With HISS, we obtain for a Si vacancy near the interface of HfO₂/SiO₂ on Si (110) (interface 1, SiO₂ against the upper (110) face of Si, 6.5 Å into the Si, site bonded to 4 Si, Fermi level set to the Si valence-band maximum, relative to Si) (remark: one site in one model; not checked against measurements) a formation energy (q = -2) of 6.42 eV.
Calculations on CCCHC(CF2)O adsorbed on Al/Cu-terminated θ-CuAl2(101) with optB88-vdW//rev-vdW-DF2 (remark: the same calculation in rev-vdW-DF2 missed its lab check) yield a formation energy with CH₄(g), H₂O(g), HF(g) and H₂(g) as reference species of 7.67 eV.
Calculations on an O vacancy near the interface of SiO2 on Si(111) (2.2 Å into the amorphous SiO2 from interface 2, at a site bonded to 2 Si, Fermi level at the VBM of Si, against O2 molecules) with r2SCAN (remark: one site in one model; its rebonding leaves an atom further out short of a bond; not checked against measurements) yield a formation energy (q = +2) of 6.43 eV.
Calculations on CH₃C(CH)NC(CH₂)NC(CH₂)CH₂ adsorbed on Al/Cu-terminated η2-CuAl(001) (axes b < c < a) with r2SCAN+rVV10//rev-vdW-DF2 (remark: the same calculation in rev-vdW-DF2 missed its lab check) yield a formation energy referenced to gas-phase CH₄, NH₃ and H₂ of 9.04 eV.
With rev-vdW-DF2, we obtain for CCHCHC on the Al/Ru-terminated (110) surface of RuAl (remark: this method missed its lab check) an E_form using CH₄ gas and H₂ gas as references of 4.22 eV.
Calculations on CH₂CHCH₂ adsorbed on the Ir(211) surface precovered with 7.3 × 10^14 CO/cm² (slab cell with a surface area of 1.09 nm²) with r2SCAN+rVV10//rev-vdW-DF2 (remark: the same calculation in rev-vdW-DF2 missed its lab check on clean surfaces; the layer rearranges into a higher form than its reference, and a lower one may exist; the layer has a lower arrangement that the search missed) yield an E_form using CH₄ gas and H₂ gas as references of 1.70 eV and a change in adsorption energy relative to the clean surface (positive = weaker binding) of 0.87 eV.
With r2SCAN+rVV10//rev-vdW-DF2, we obtain for atomic N adsorbed on Ru(0001) precovered with 2.5 acac per nm² (1.59 nm² cell, acac: acetylacetonate) (remark: the same calculation in rev-vdW-DF2 missed its lab check on clean surfaces) an E_form using NH₃ gas and H₂ gas as references of -0.08 eV.
Calculations on the CH₂CH₂OH adsorbate on Rh(111) with an existing adlayer of 1.9 C5H4Me per nm² (slab cell with a surface area of 1.57 nm²) with rev-vdW-DF2 (remark: this method missed its lab check on clean surfaces) yield a formation energy referenced to gas-phase CH₄, H₂O and H₂ of 1.54 eV.
With HSE06 (relaxed in HSE06), we obtain for an O vacancy in amorphous In-Al oxide (In:Al = 2:1) (mean over sites, Fermi level at the conduction band minimum, against ½O2) (remark: a learned potential made the glass; not checked against measurements; some of its traps are shallow in r2SCAN, and may ionise in a larger cell) a defect formation energy, q = 0 of 3.63 eV.
With RPBE//rev-vdW-DF2, we obtain for Al(CH3)2Cp adsorbed on Al-terminated NiAl(100) (remark: the same calculation in rev-vdW-DF2 missed its lab check; an adsorbate's ring lies on the surface, and has nearly left its metal) a formation energy (against Al(CH3)2Cp(g)) of -1.14 eV and an E_f [reference phases: Al(s), CH₄(g), H₂(g)] of 6.67 eV.
With r2SCAN, we obtain for interstitial H near the interface of SiO2 on Si0.75Ge0.25(110) strained to Si (2.2 Å into the Si0.75Ge0.25 from interface 1, bonded to 2 Si at charge +1, bonded to 1 Si at charge -1, Fermi level at the VBM of Si0.75Ge0.25, against H2 molecules) (remark: one site in one model; not checked against measurements) a formation energy (q = +1) of 0.98 eV, a formation energy (q = 0) of 1.07 eV and a formation energy (q = -1) of 1.61 eV.
With optB88-vdW//rev-vdW-DF2, we obtain for CH3CO adsorbed on Ni-terminated δ-Ni2Si(100) (axes b < a < c) precovered with 15.3 Si per nm² (1.05 nm² cell) (remark: the same calculation in rev-vdW-DF2 missed its lab check on clean surfaces; the surface itself rearranges) a formation energy referenced to gas-phase CH₄, H₂O and H₂ of 1.09 eV and a change in adsorption energy relative to the clean surface (positive = weaker binding) of -0.50 eV.
With HSE06, we obtain for interstitial H near the orthorhombic HfO₂(100)/amorphous SiO₂ interface (4.0 Å into the orthorhombic HfO2 from interface 2, bonded to 1 O at charge +1, bonded to 3 Hf at charge -2, Fermi level at the VBM of orthorhombic HfO2, against H2 molecules) (remark: one site in one model; the H stays a proton, with its electrons on the stack's own atoms; not checked against measurements) a formation energy (q = 0) of 2.50 eV.
With RPBE//rev-vdW-DF2, we obtain for Zr(C2H5)Br3 adsorbed on Al-terminated D023-ZrAl3(110) (remark: the same calculation in rev-vdW-DF2 missed its lab check) a formation energy w.r.t. Zr(s) + HBr(g) + CH₄(g) + H₂(g) of -3.50 eV.
With HSE06, we obtain for an O vacancy defect near the polar-face SiO₂/4H-SiC interface, model no. 3 (3.8 Å into the amorphous SiO2 from interface 1, the Si face, (0001), of 4H-SiC against SiO2, at a site bonded to 2 Si, Fermi level at the VBM of 4H-SiC, against O2 molecules) (remark: one site in one model; includes a wider rearrangement of the stack; its rebonding leaves an atom further out short of a bond; not converged with the cell's size; not checked against measurements) a formation energy (q = +2) of 3.22 eV.
With optB88-vdW//rev-vdW-DF2, we obtain for CH₃CH(CH₃)NCCH₃ adspecies on the Al termination of Ni₂Al₃(101̄1) (remark: the same calculation in rev-vdW-DF2 missed its lab check) a formation energy referenced to gas-phase CH₄, NH₃ and H₂ of 2.57 eV.
Calculations on SiH₃ on CH₃-covered, Si-terminated CoSi₂(111) (CH₃ coverage 5.4 nm⁻²) (slab cell with a surface area of 1.12 nm²) with rev-vdW-DF2 (remark: this method missed its lab check on clean surfaces; the surface itself rearranges) yield an E_form using SiH₄ gas and H₂ gas as references of -0.72 eV and a change in adsorption energy relative to the clean surface (positive = weaker binding) of 0.16 eV.
With rev-vdW-DF2, we obtain for Hf(cyclo[CCHCHCHCH])CpCl adsorbed on Hf/N-terminated HfN(100) (remark: this method missed its lab check) a formation energy w.r.t. Hf(s) + CH₄(g) + HCl(g) + H₂(g) of 5.91 eV.
Calculations on SiHI₂ on Co/Si-terminated CoSi(100) + 0.6 iPr-dad/nm² precoverage (1.56 nm² cell, iPr-dad: 1,4-diisopropyl-1,4-diazabutadiene) with optB88-vdW//rev-vdW-DF2 (remark: the same calculation in rev-vdW-DF2 missed its lab check on clean surfaces; an adsorbed state may be short-lived) yield a formation energy referenced to gas-phase HI, SiH₄ and H₂ of -3.92 eV.
Calculations on H adatom on Si-terminated NiSi₂(111) at an H precoverage of 5.2 nm⁻² (slab cell with a surface area of 1.15 nm²) with r2SCAN+rVV10//rev-vdW-DF2 (remark: the same calculation in rev-vdW-DF2 missed its lab check on clean surfaces) yield a ΔEf (vs. H₂(g)) of -0.37 eV and a change in adsorption energy relative to the clean surface (positive = weaker binding) of 0.04 eV.
With HSE06, we obtain for the O₂ interstitial in amorphous In-Zn oxide with a cation ratio of In:Zn = 1:1 (averaged over sites bordering voids, Fermi level at the bottom of the conduction band, O₂ gas as reference) (remark: a learned potential made the glass; not checked against measurements, and a related check on crystals missed; without dispersion) a defect formation energy, q = 0 of 1.47 eV.
With optB88-vdW//rev-vdW-DF2, we obtain for SiH2Cl adsorbed on Si-terminated NbSi2(10-12) precovered with 7.8 CH3O per nm² (1.53 nm² cell) (remark: the same calculation in rev-vdW-DF2 missed its lab check on clean surfaces; the surface itself rearranges) a formation energy referenced to gas-phase SiH₄, HCl and H₂ of -0.76 eV and a change in adsorption energy relative to the clean surface (positive = weaker binding) of 0.84 eV.
Calculations on SiH₂I on Si-terminated tetragonal MoSi₂(112) with 5.6 preadsorbed I atoms per nm² (slab cell with a surface area of 1.24 nm²) with rev-vdW-DF2 (remark: this method missed its lab check on clean surfaces; the surface itself rearranges; the layer rearranges into a higher form than its reference, and a lower one may exist; an adsorbed state may be short-lived; the search may have missed a lower arrangement of the layer) yield a formation energy referenced to gas-phase SiH₄, HI and H₂ of -0.81 eV and a change in adsorption energy relative to the clean surface (positive = weaker binding) of 0.90 eV.
With RPBE//rev-vdW-DF2, we obtain for the SiC(CH₃)(NCH₃)₂–NiSi(010) adsorption system (nickel/silicon surface termination, Miller indices in the b < a < c setting) (remark: the same calculation in rev-vdW-DF2 missed its lab check; the surface itself rearranges; a pose that displaces a surface atom is lower) a formation energy with CH₄(g), NH₃(g), SiH₄(g) and H₂(g) as reference species of 5.23 eV.